{"compound": "tetragonal Pt₂SnSr₅", "space_group": "I4/mcm", "system": "Ca-on-Sr substitution (Ca_Sr) (3-fold site), 10% Ca-doped", "method": "AM05", "density of states N(E) averaged over approximately EF ± 0.4 eV [states/eV per atom]": 0.541}
{"compound": "monoclinic ordered ZnS₀.₅Se₀.₅", "space_group": "Cm", "system": "neutral missing Zn atom (v_Zn) (site 2 of 6), 24-atom supercell, referenced to the pure elements", "method": "DFT (PBEsol)", "E_f [eV]": 3.1}
{"compound": "HfZrS4", "space_group": "C2/c", "method": "TASK", "median optical transition energy [eV]": 6.015}
{"compound": "rhombohedral Ge₃HfN₈Si₂", "space_group": "R3m", "system": "neutral missing N atom (v_N) (next to 3 Ge and 1 Si), 28-atom supercell, referenced to the pure elements", "method": "r2SCAN meta-GGA", "E_f [eV]": 4.0}
{"compound": "cubic Cd₃Zr", "space_group": "Pm3̄m", "system": "(111) slab, 7.5 Å thick layer", "method": "HSE06 hybrid DFT", "WF [eV]": 3.7}
{"compound": "Ta4MoWO12", "space_group": "C2/m", "method": "r2SCAN+D3(BJ)-ATM", "magnetic moment per atom [Bohr magnetons per atom]": 0.2}
{"compound": "orthorhombic MgO₃V", "space_group": "Cmcm", "system": "Fe-on-vanadium substitution (Fe_V), substitution level 1/8", "method": "DD-PBE0", "calculated largest spacing between adjacent energy levels near the Fermi level [eV]": 2.290, "total spin moment ms of the cell [Bohr magnetons]": 11, "largest atomic spin magnetic moment [Bohr magnetons]": 3.818}
{"compound": "rhombohedral ordered ScTe₀.₅Se₀.₅", "space_group": "R3m", "system": "I-on-Te substitution (I_Te), 7.69% I-doped", "method": "r2SCAN meta-GGA", "density of states N(E) averaged over approximately EF ± 0.4 eV [states/eV per atom]": 0.510}